Simulation summary

* SnSi₄Ge₅ in #82, ε_[001] = +1%, uniaxial: DFT (PBEsol) orientationally averaged effective hole mass (harmonic average) 0.118 m0, total energy per atom referenced to zero strain 0.665 meV per atom, uniaxial normal stress (compression negative) 0.983 GPa
* TiFeRuO₅ in #2: DFT (r2SCAN) maximum atom-resolved spin moment 3.750 μ_B
* ScGaN₂ in #166, keeping the ScAlN₂ lattice: BLYP calculated minimum direct energy gap 2.939 eV
* Na₂TiO₃ in #15, ε_[001] = -0.5%, uniaxial: DFT (PBEsol) atomic volume 10.9 Å3/atom
* LaGaGe in #187: DFT (r2SCAN) average Fermi velocity 4.378 10⁵ m/s
* InGaAlP₃ in #156: DFT (PBEsol) E_f -0.36 eV per atom
* PbMgS₂ in #166: MACE-MPA-0 (machine-learned potential) elastic stiffness coefficient c44 40.56 GPa, ν (Hill average) 0.274, longitudinal acoustic velocity (polycrystalline average) 4.310 km/s, polycrystalline transverse sound velocity 2.406 km/s, Debye temperature (elastic) 283.1 K
* BaAuInAs₂ in #156: DFT (r2SCAN) (remark: doubtful: it includes the strain energy of another functional's geometry) E_f -0.71 eV per atom